At the r2SCAN+rVV10 level, CH2 adsorbed on Ir(111), with a quarter layer of O in fcc hollows (2×2) (coverage 0.98 per nm², intact) (remark: not checked against measurements; partly dissociated, with a bond stretched by over 18%; at best metastable, as a reacted form is lower in r2SCAN+rVV10) shows an adsorption energy (negative if bound) of -4.12 eV.